Computed values

crystal & symmetry & method & direct absorption onset at α = 1 μm⁻¹ [eV] & theoretical absorption onset energy minus bandgap [eV] & direct absorption onset at α = 10 μm⁻¹ [eV] & direct absorption coefficient at 589 nm [per μm] & ideal solar cell efficiency η (thickness L = 0.5 μm, direct absorption) [%] \\
\hline
BaCdSiSe4 & Ama2 & r2SCAN+rVV10 shifted to the HSE06 gap & 3.53 & 0.49 & 3.87 & 0.00 & 1.3 \\
Ge1 O4 Po1 & No. 141 & r2SCAN shifted to the HSE06 gap with spin–orbit coupling & 3.64 & 0.13 & 3.73 & 0.00 & 0.7 \\
H2 I3 K3 & No. 12 & r2SCAN+rVV10 shifted to the HSE06 gap & 5.34 & 0.04 & 5.69 & 0.00 & 0.0 \\
Co1 F9 Rb3 Zn2 & No. 164 & r2SCAN+U shifted to the HSE06 gap & 6.74 & 1.58 & 7.65 & 0.00 & 0.0 \\